DFT results

optPBE-vdW predicts that AlIrLa(010) in Pnma (4.2 Å slab) has an electronic DOS in a window of about ±0.2 eV centered on the Fermi energy of 0.724 states/eV per atom.

HSE06 predicts that neutral C_i in IrTaSi in Pnma (24-site supercell) has an electronic DOS in a window of about ±0.4 eV centered on the Fermi energy of 0.226 states/eV per atom.

N12 gives Rh substituting for Si (site 1 of 2) in B3Si in Imma (1 in 8) (remark: doubtful: it includes the strain energy of another functional's geometry) a substitutional energy of 1.54 eV.

r2SCAN predicts that SnInZr in Cmcm has a cell length a of 4.170 Å, a lattice parameter b of 15.57 Å and a lattice parameter c of 4.197 Å.

HSE06 gives the (100) surface of In4PAs2Sb in I-42m (15.4 Å film) a calculated energy gap of 0.00 eV.

HSE06 predicts that Y substituting for Ba in BaMg2AuAg in I4mm (1 in 5) has an electronic DOS in a window of about ±0.4 eV centered on the Fermi energy of 0.469 states/eV per atom.

PBEsol gives Ga5PdPtCa(100) in Imm2 (9.8 Å slab) a surface formation energy of 1.07 J/m2.

HSE12 gives neutral V_N (4-fold site) in Hf4N5 in I4/m (36-site supercell) an electronic DOS in a window of about ±0.4 eV centered on the Fermi energy of 0.179 states/eV per atom.

r²SCAN+D3(BJ)-ATM+SOC predicts that Cs5HF4 in I4/m (remark: doubtful) has an electron band mass of 0.67 m_e.

r2SCAN gives a (11-20)-oriented film of Ir2YO6 (slab thickness of about 10 Å, indexed in the ordered cell, O atoms nearest the surface replaced with S) a calculated energy gap of 0.00 eV.

WC predicts that neutral V_Pb (next to 3 S and 3 Te) in Pb3S2Te in P-1 (24-site supercell) has a calculated largest spacing between adjacent energy levels near the Fermi level of 0.757 eV and a calculated E_LUMO − E_HOMO of 0.000 eV.

r²SCAN+rVV10 gives PdNi3PtLa in Imma an electronic DOS in a window of about ±0.4 eV centered on the Fermi energy of 0.961 states/eV per atom.

r2SCAN predicts that Ir3B2 in Fdd2 has a volume per atom of 11.9 Å³ per atom.

HSE06 predicts that La6NSe3S2(010) in C2/m (18.4 Å slab) (remark: doubtful: it includes the strain energy of another functional's geometry) has a surface formation energy of 0.88 J/m2.

HSE06 predicts that AgHfGe2(100) in P4/nmm (3.8 Å slab) has an electronic DOS in a window of about ±0.2 eV centered on the Fermi energy of 0.421 states/eV per atom.

HSE06 gives Ga7P4AsSb2 in Cm a calculated largest spacing between adjacent energy levels near the Fermi level of 1.190 eV and a calculated E_LUMO − E_HOMO of 1.190 eV.

LDA predicts that Zn3SSe2(010) in Cc (5.9 Å slab) has an ionization potential of 5.98 eV.

OFR2 gives LiAgAl2Sn2Se8 in Imm2 a strong-absorption onset (α = 10 μm⁻¹) of 2.303 eV, a power reflection coefficient at 589 nm of 27.75 %, a n at 589 nm of 3.171, an extinction coefficient at 589 nm of 0.398, a n at 193 nm of 1.637 and an extinction coefficient at 193 nm of 2.148.

PBEsol predicts that Pt5RhTa6(001) in Immm (17.8 Å slab) has a work function of 4.57 eV.

r2SCAN gives AlAu8Pd2(100) in C2/m (13.8 Å slab) a surface formation energy of 1.28 J/m2.

LDA gives GaB2P2Sb(11-20) in P3m1 (9.0 Å slab) (remark: doubtful: it includes the strain energy of another functional's geometry) a surface formation energy of 0.96 J/m2.

PBEsol predicts that Sr4CaO5 in I4/m has a minimum optical phonon frequency ω_min at the Γ point (imaginary modes negative) of 120.1 cm⁻¹.

PBEsol gives ZrScGe(001) in P4/nmm (15.0 Å slab) a surface formation energy of 1.04 J/m2.

PBEsol predicts that Y2LaMg5(100) in I4/mmm (10.6 Å slab) has a work function of 3.54 eV.

HSE06 gives TlAgNa2F6 in R3 a cell length a of 5.866 Å and a lattice parameter c of 15.60 Å.

HSE06 predicts that S_As in chalcopyrite CdGeAs2 in I-42d (1 of 16 replaced) has a calculated largest spacing between adjacent energy levels near the Fermi level of 0.306 eV and a calculated E_LUMO − E_HOMO of 0.000 eV. As measured, undoped CdGeAs2 (I-42d) has a band gap of 0.53 eV.

HSE06 gives InNa5O4(010) in Pmmn (7.6 Å slab) an ionization potential of 4.38 eV.

PBEsol predicts that Ga4N2PAs in Pm has an electronic DOS in a window of about ±0.4 eV centered on the Fermi energy of 0.102 states/eV per atom.

HSE06 gives Ir3PtGe4 in Pm an electronic DOS in a window of about ±0.4 eV centered on the Fermi energy of 0.279 states/eV per atom.

rVV10 gives NiS6F2 in C2/m (remark: not the ground state) a cell length a of 8.408 Å, a lattice parameter b of 10.81 Å and a lattice parameter c of 3.535 Å.

HSE06 gives Pt_Ni in Al2NiIr2MnTi2 in P-4m2 (1 of 4 replaced) an electronic DOS in a window of about ±0.4 eV centered on the Fermi energy of 0.215 states/eV per atom.

r2SCAN gives neutral V_Nb (17-fold site) in Nb5BGe3 in P6_3/mcm (36-site supercell) (remark: doubtful: a label or description may not fit the structure that was computed) an average outward displacement of the defect's nearest neighbors of -0.269 Å.